Simulation summary

compound	symmetry	case	theory	remark	result
3C-silicon carbide	F-43m	Pb on the Si site	r2SCAN	-	distance between Pb and its nearest neighbor C in the 0 charge state 2.14 Å; off-centre displacement of the Pb atom at charge 0 0.00 Å
gaseous Ni(OH)(Me-amd)⁺	-	quartet, cation of: (N,N'-dimethylacetamidinato)(hydroxo)nickel	B2GP-PLYP-D3(BJ)//ωB97X-D3(BJ)	the doublet is spin-contaminated, so the true gap may differ much; a ground state's spin is unsure	relative electronic energy of the doublet state (quartet = 0) 0.06 eV
amorphous InGaZnO4 of low density (4.75 g/cm³)	-	Ga atom (bonded to 4 O at 1.80 to 1.94 Å), defect-free, quenched sample 3	r2SCAN with semicore states	such values missed their lab check; a learned potential made the glass	⁷¹Ga NMR quadrupolar coupling parameter C_Q 28.7 MHz
AlH(CH3)2F(ads) → Al(CH3)2F(ads) + H(ads) on Al-terminated RuAl(100)	-	-	RPBE//rev-vdW-DF2	only an estimate, as no saddle converged	reaction barrier measured from the adsorbed reactant 0.62 eV
wurtzite aluminum nitride	P63mc	N self-interstitial, charge +1, spin 1, about Cs symmetry, nucleus: Al with 4 N at 1.86 to 1.90 Å, 4.43 Å from the atom with the most spin, mean of 2 alike	r2SCAN on HSE06 geometries	-	quadrupole coupling constant CQ(²⁷Al) -2.57 MHz; spin density integrated over the atom's Voronoi cell 0.004 electrons
cubic silver (Ag)	Fm-3m	Sc substituting for Ag at an intrinsic stacking fault (ISF) on (111)	r2SCAN (VASP)	this method missed its lab check	Δγ per 1% of sites (dilute random solution estimate) 0.8 mJ/m²
tetragonal SrTiO3	I4/mcm	vacancy of Ti next to interstitial H, charge -3, atom: O with 1 H at 0.98 Å, 1 Ti at 2.02 Å and 4 Sr at 2.56 to 2.85 Å, 1.0 Å from the defect	r2SCAN	-	ground-state Bader charge of O -1.43 e; change in O Bader charge relative to the perfect crystal -0.12 e
gas-phase reaction Rh(acac)(C2H4)2 + NH3 → Rh(NH2)(C2H4)2 + Hacac	-	acac: acetylacetonato	r2SCAN-D4//PBE0-D3(BJ)	not checked against measurements	heat of reaction at 298 K (ΔH, negative if exothermic) 164.7 kJ/mol